r²SCAN ΔSCF on r²SCAN+rVV10 geometries predicts that a surface N atom (bonded to 2 H and Si, and to Si of the adsorbate; 0.9 Å below the adsorbate-free surface's top heavy atom) beside intact adsorbed SiF4 on a-Si3N4 with 4.3 NH2 sites and 4.3 NH sites per nm² of surface (0.86 nm⁻² coverage) (remark: its lab check passed, but had no case like this; one small patch, and a learned potential made the glass; the surface is metastable, as it has a lower form; at best metastable, as a reacted form is lower) has an E_B(N 1s) (adsorbate-free surface E_vac = 0, calibrated to one experimental line) of 403.70 eV, a N 1s chemical shift referenced to the substrate's own N 1s line of 2.68 eV, a N 1s XPS shift due to initial-state effects, measured from the substrate's own peak of 1.89 eV and a N 1s final-state shift vs. the substrate line of 0.79 eV.